* BaTiP₂S₈ in P3̄: r2SCAN distance to the next valence band 0.49 eV
* Zn2SnSe4 in I-4: r²SCAN+rVV10 electron mass (in the ab plane) 0.15 m_e, electron mass (along c) 0.21 m_e